Computed values

Within r2SCAN meta-GGA, Cs4Cu2PBi (Amm2) (remark: doubtful) is found to have a mean electron mass of 0.32 m_e.
Within PBEsol+D3(BJ), P4SO6 (P2_1/c) (at 2 GPa) is found to have a mean electron mass of 1.25 m_e.
Within MVS, C6H8O4 (P1) (at 4 GPa) (remark: doubtful) is found to have a mean electron mass of 2.36 m_e.
Within HSE06+D3, C4H5N3O2 (P1) (+3% uniaxial strain along [100], other dimensions held) (remark: doubtful) is found to have a mean electron mass of 2.76 m_e.
Pd2TeSeO6 (Cm) (+1% uniaxial strain along [010]) was studied in mBEEF, where its mean electron mass equals 0.96 m_e.
Within r2SCAN+D3(BJ), C10H10O4S2 (P-1) (at 6 GPa) is found to have a mean electron mass of 1.26 m_e.
ordered ZnPbS0.5Se1.5 (P3m1) was studied in r2SCAN meta-GGA, where its mean electron mass equals 0.67 m_e.
Within r2SCAN meta-GGA, La2PbSnO6 (R3) is found to have a mean electron mass of 1.47 m_e.